HSE06@PBE gives rock-salt AgBr (Fm-3m) a calculated smallest direct gap of 3.602 eV. Experimentally, AgBr (phase not stated) has a smallest direct gap of 4.44 eV (4.2 K, exciton peak plus binding energy, optical absorption).
r2SCAN0 gives GeO<sub>6</sub>SiZr (P2) a calculated smallest direct gap of 7.298 eV.